Simulation summary

Task: estimate the ωB97X-D3(BJ) result for gaseous Bi(SH)2 (name: bis(sulfanyl)bismuth).
Answer: Hirshfeld charge on the Bi atom 0.30 e, Hirshfeld charge on each sulfanyl ligand -0.15 e, Hirshfeld spin population on the Bi atom 0.84 and Hirshfeld spin population on each sulfanyl ligand 0.08

Task: estimate the ωB97X-D3(BJ) result for gaseous Bi(NMe2)⁺ (doublet, cation of: (dimethylamido)bismuth).
Answer: Hirshfeld charge on the Bi atom 0.78 e, Hirshfeld charge on the dimethylamido ligand 0.22 e, Hirshfeld spin population on the Bi atom 1.05 and Hirshfeld spin population on the dimethylamido ligand -0.05

Q: What does ωB97X-D3(BJ) give for gaseous BiF3⁺ (doublet, cation of: bismuth trifluoride)?
A: The Hirshfeld charge on the Bi atom is 1.30 e, the Hirshfeld charge on each F atom is -0.10 e, the Hirshfeld spin population on the Bi atom is 0.31 and the Hirshfeld spin population on each F atom is 0.23.

Q: What does ωB97X-D3(BJ) give for gaseous Bi(vinyl)2⁻ (singlet, anion of: divinylbismuth)?
A: The Hirshfeld charge on the Bi atom is -0.25 e and the Hirshfeld charge on each vinyl ligand is -0.38 e.